## In16BiAs15 (I-43m, no. 217)
r²SCAN+rVV10, Reuss's bound at 300 K results
Reuss bulk modulus at 300 K by r2SCAN: 56.9 GPa

## Ra2Pb(AsO4)2 (R-3m)
DFT (r2SCAN) results
net moment: 0.00 μB/atom

## ThMn2Ge2 (I4/mmm), (001) surface
DFT (r2SCAN) results
work function: 2.82 eV

## (023)-oriented ZrTi2S surface (Cmcm, no. 63)
DFT (r2SCAN) results
work function: 3.99 eV

## CdGaSbS (Pca21)
G0W0@r²SCAN (with r²SCAN's spin-orbit coupling added) results
computed least direct gap by G0W0 with spin-orbit coupling: 1.34 eV
computed excess of the least direct gap over the band gap by G0W0 with spin-orbit coupling: 0.00 eV

## Gd3AlTa12O36 (Cm, no. 8)
DFT (r2SCAN) results
density: 8.27 g/cm³
energy above competing phases: 52 meV/atom
cohesive energy: 7.31 eV/atom

## Hg4SiS6 (Cc, no. 9)
hybrid DFT (HSE06) results
energy of formation: -0.38 eV/atom

## Zr4CuC2N (R-3m, no. 166)
DFT (r2SCAN) results
density: 6.82 g/cm³
energy above competing phases: 90 meV/atom
cohesive energy: 6.84 eV/atom
states at Fermi level: 0.51 per eV per atom